Computed values

A sheet of HgIrCl6 [C2] (2 layers) was studied in r²SCAN+D3(BJ), where its work function φ equals 7.10 eV.
Within HISS, the neutral O vacancy (site 4 of 5) in Al2Cs2O9P2 [P-1] (45-site supercell) is found to have a calculated largest energy gap near the Fermi level of 5.976 eV and a calculated energy separation between the highest filled and lowest empty states of 5.976 eV.
a BN2Sc(001) slab [C2/m] (14.6 Å thick) was studied in r2SCAN meta-GGA, where its average distance from each atom to its closest neighbor equals 1.650 Å, its film thickness measured between the outermost atomic centers equals 12.72 Å and its closest atom–atom distance equals 1.412 Å.
Within HSE06 hybrid DFT, a substitutional Fe impurity at the Co site in CoMg2RuSb2 [C2/c] (1 out of 4) is found to have an electronic density of states near the Fermi level (within about 0.4 eV) of 0.260 states/eV per atom, a DOS spin polarization near EF of 32.17 %, a net spin magnetic moment per cell of 7.15 μ_B and a largest local spin magnetic moment μ_spin of 3.184 μ_B.
A slab model of the (100) surface of SiTaTi (approximately 11 Å thick, indexed in the ordered unit cell, with Hf on the outermost Ti sites) was studied in r2SCAN meta-GGA, where its electronic density of states near the Fermi level (within about 0.2 eV) equals 0.738 states/eV per atom.
A neutral Ta-on-Co antisite in CoTa2Ti2 [I4/mmm] (25 atoms per supercell, pure elements as reference) was studied in HSE06 hybrid DFT (remark: doubtful: it includes the strain energy of another functional's geometry), where its ΔEf equals 1.98 eV.
Al3Ga2P5 [Imm2] was studied in MACE-MPA-0 (machine-learned potential), where its E_form equals -0.55 eV atom⁻¹.
Ba2HfLi2S5 [C2/m] was studied in GGA-PBEsol, where its V/N equals 22.5 Å^3/atom.
The (001) surface of SrIrIn2 [Cmcm] (12.1 Å film) was studied in DFT-LDA, where its electronic density of states near the Fermi level (within about 0.2 eV) equals 0.594 states/eV per atom.
A neutral Si-on-Al antisite in Al2Si2O7 [P21/c] (44-atom cell) was studied in r2SCAN meta-GGA, where its mean outward relaxation of the nearest neighbours around the defect equals 0.092 Å and its maximum displacement of a host atom from its unrelaxed position equals 0.591 Å.
Within SevenNet-0 (machine-learned potential), Ti4Co3 [P63/m] is found to have an E_form of -0.32 eV atom⁻¹.
Within HSE06 hybrid DFT, an InPtZnZr(110) slab [F-43m] (4.6 Å thick) (remark: doubtful: it includes the strain energy of another functional's geometry) is found to have a surface energy of 1.16 J/m^2.
Within r2SCAN meta-GGA, a Ba2LaO6Rh(110) slab [Fm-3m] (9.0 Å thick) is found to have a surface energy of 1.16 J/m^2.
Within PBE0, a substitutional H impurity at the O site in IrO6Sr4 [R-3c] (1 out of 24) (remark: doubtful) is found to have a calculated largest energy gap near the Fermi level of 2.115 eV.
CdLi8N4Zn [P2/m] was studied in TASK, where its photon energy at which the absorption coefficient reaches 10 μm⁻¹ equals 2.922 eV, its reflectivity R(λ = 589 nm) equals 17.80 %, its RI at 589 nm equals 2.460, its extinction coefficient at 589 nm equals 0.001, its RI at 193 nm equals 1.827 and its extinction coefficient at 193 nm equals 1.121.
a Ga4SrY(100) slab [I-4m2] (6.3 Å thick) was studied in GGA-PBEsol, where its electronic density of states near the Fermi level (within about 0.2 eV) equals 0.790 states/eV per atom.
A substitutional O impurity at the N site in Cl4NV [P-1] (1 out of 6) was studied in rVV10, where its net spin magnetic moment per cell equals 1 μ_B.
Within r2SCAN meta-GGA, a substitutional Mo impurity at the Ta site in MgN4Sc2Ta [P2/m] (1 out of 4) is found to have a unit-cell parameter a of 5.385 Å, a lattice constant b of 3.115 Å, a lattice constant c of 5.413 Å, an average nearest-neighbor distance at the 6-coordinate dopant site of 2.200 Å and a volume change per atom of -0.421 %.
A slab model of the (010) surface of FeGaSc4 (approximately 12 Å thick, indexed in the ordered unit cell, with Mg on the outermost Sc sites) was studied in GGA-PBEsol, where its electronic density of states near the Fermi level (within about 0.2 eV) equals 1.090 states/eV per atom.
Within r2SCAN meta-GGA, a substitutional Ni impurity at the Mg site in antifluorite magnesium germanide [Fm-3m] (1 out of 32) is found to have a unit-cell parameter a of 6.342 Å, an average nearest-neighbor distance at the 4-coordinate dopant site of 2.663 Å and a volume change per atom of -1.157 %.
The neutral Zn vacancy in Al6FeZn2 [P-62m] (27 atoms per supercell, pure elements as reference) was studied in GGA-PBEsol, where its ΔEf equals 1.12 eV.
a Pt2Si2Zr(100) slab [P4/nmm] (7.8 Å thick) was studied in GGA-PBEsol, where its surface energy equals 1.90 J/m^2.
Pb2Sn2S2TeSe [C2/m] was studied in N12, where its E_form equals -0.35 eV atom⁻¹.
In2OTi6 [Fm-3m] was studied in HSE06 hybrid DFT, where its electron effective mass m* equals 0.43 m_e.